Crystal & Symmetry & Method & Result & expt. \\
\hline
ScCoSn & Pnma & r2SCAN meta-GGA & √⟨v_F²⟩ 4.18 10⁵ m/s & - \\
ZrPtP & P-6m2 & DFT (PBE) & ΔEf -1.1 eV/atom & - \\
Mn3GeTe4 & R-3m & HSE06 hybrid DFT & calculated min. direct gap 1.64 eV & - \\
MnGeP2 & I-42d & r2SCAN+rVV10 & crystal density 3.86 g/cm³; formation energy with respect to competing phases 91 meV/atom; cohesive energy (E_coh) 3.91 eV/atom & - \\
monoclinic ZnWO4 & - & r2SCAN+rVV10 & crystal density 8.00 g/cm³; formation energy with respect to competing phases -74 meV/atom; cohesive energy (E_coh) 5.76 eV/atom & density 7.87 g/cm³ \\
MnFeN2 & P4/mmm & r2SCAN meta-GGA & crystal density 6.34 g/cm³; formation energy with respect to competing phases 123 meV/atom; cohesive energy (E_coh) 4.61 eV/atom; density of states at the Fermi level 0.68 per eV per atom & - \\
Cs2RbLuF6 & Fm-3m & r2SCAN, of the electrons alone, at long wavelengths & n 1.463; double refraction 0.000 & - \\
Ga4SeS3 & R3m & r2SCAN+rVV10 & calculated Kane parameter Ep for the transition across the lowest direct bandgap 2.21 eV & - \\